Computed values

## Ta₂Ru (C2/m), uniaxial [100] strain of +2.4%
r2SCAN results
average volume per atom: 16.7 Å³ per atom

## Ta2V3Rh (R-3m)
OFR2 results
E_f: -0.27 eV per atom

## LiGeBiTe₃ (P3m1)
rev-vdW-DF2 results
average volume per atom: 29.7 Å³ per atom

## InGa₅P₂As₄ (P3m1)
r2SCAN results
direction-averaged hole mass mh (harmonic mean): 0.210 m₀

## sodium chloride (R3m), (112̄0)-plane biaxial strain: +3%
TASK results
electron band mass: 0.53 m₀

## Pt₄Ag₂InGa (P4/mmm)
LAK results
electronic DOS in a window of about ±0.4 eV centered on the Fermi energy: 0.265 states/eV per atom

## Hf₂GeSiO₈ (I4̄), (001)-plane biaxial strain: +1.5%
r2SCAN results
average volume per atom: 10.1 Å³ per atom

## BaMoPO₆ (P3̄1c)
PET-OMat-S (machine-learned potential) results
lowest zone-centre optic mode frequency (negative when imaginary): 67.38 cm^-1

## Np2Rh2Sn (P4/mbm), +2% uniaxial strain along [001]
TASK results
net magnetization: 1.50 μB/atom

## Lu2S3 (R-3m)
r²SCAN+D3(BJ) results
average volume per atom: 25.0 Å³ per atom

## Cs₂NaCoC₆N₆ (Fm3̄m), (001)-plane biaxial strain: +3.6%
r2SCAN results
strain energy Es: 7.862 meV/atom
half-trace of the in-plane stress tensor (compression negative): 1.707 GPa

## Sc₄Tl₄Te₇Se (R3m)
PET-OMAD-S (machine-learned potential) results
bulk elastic modulus: 37 GPa

## carbon dioxide (P4₂/mnm), under 1.5 GPa
r²SCAN+D3(BJ) results
electron band mass: 0.74 m₀

## La₃Pd₂O₇ (I4/mmm)
r2SCAN results
E_f: -2.36 eV per atom

## InAl5P2As4 (P3m1)
r2SCAN results
electron band mass: 0.35 m₀

## Y₂ScInO₆ (R3̄)
PBEsol results
E_f: -3.09 eV per atom